Calculated properties

orthorhombic Cu3SbS4 (No. 31)
functional: r2SCAN meta-GGA
K0: 76 GPa

tetragonal GdYZr2Sb2 (No. 107)
functional: r2SCAN+rVV10
E_form: -1.0 eV per atom

rhombohedral MgInAs (No. 166)
functional: r2SCAN+rVV10
per-atom electron population of the occupied In(5s) states: 1.5
occupied In 5s band center relative to the Fermi level: -4.51 eV
per-atom electron population of the occupied In(5p) states: 1.4
per-atom electron population of the occupied As(4s) states: 1.7
occupied As 4s band center relative to the Fermi level: -11.23 eV
per-atom electron population of the occupied As(4p) states: 4.5

tetragonal SrAg6Ga2 (No. 123)
functional: r2SCAN meta-GGA
Drude plasma frequency: 5.56 eV
root-mean-square Fermi velocity: 7.90 ×10⁵ m/s
resistivity–mean free path product (ρλ): 13.2 ×10⁻¹⁶ Ω m²
smallest intraband plasma frequency: 4.89 eV
largest intraband plasma frequency: 5.86 eV
electrical resistivity times electron mean free path (ρ·λ) for transport along the best axis: 11.6 ×10⁻¹⁶ Ω m²

trigonal Zr3RuZn2 (No. 164)
functional: r2SCAN meta-GGA
volume per atom: 18 Å^3/atom

hexagonal Ba3CrN3 (No. 176)
functional: r2SCAN meta-GGA
onset of interband transitions: 0.60 eV
absorptance averaged over the solar spectrum in the opaque limit: 76 %
visible transmittance T_vis at a film thickness of 10 nm: 58 %
hyperbolic bandwidth: 0.35 eV
absorptive part ε2 of the interband dielectric function averaged from 800 to 2500 nm: 3.8

monoclinic La2NI3 (No. 12)
functional: r2SCAN+rVV10
shortest La–N distance: 2.36 angstrom
shortest La–I distance: 3.25 angstrom

tetragonal FeIr3Al2 (No. 123)
functional: r2SCAN meta-GGA
local magnetic moment on Fe: 3.41 μ_B

wilhelmkleinite (ZnFe2(AsO4)2(OH)2)
functional: r2SCAN+U
hole effective mass at 10 degrees from the crystallographic c direction: 4.9 m_0
hole effective mass along the b axis: 9.8 m_0
mh* (10° from a*): 17 m_0

tetragonal ZrPd5Sn (No. 123)
functional: HSE06 hybrid DFT
theoretical bandgap: 0.0 eV

orthorhombic Ni5Ga3Sn2 (No. 63)
functional: r2SCAN meta-GGA
absorptive part ε2 of the interband dielectric function averaged from 800 to 2500 nm: 30

MnTeSe4 (C2/m)
functional: r2SCAN+rVV10
remark: metallic, and in good metals electrons carry most of the heat
bulk-to-shear modulus ratio: 1.82
compressional wave velocity: 3.18 km s⁻¹
speed of sound (transverse waves): 1.79 km s⁻¹
average acoustic velocity: 2.00 km s⁻¹
TD: 205 K
minimum lattice thermal conductivity κ_min: 0.45 W m-1 K-1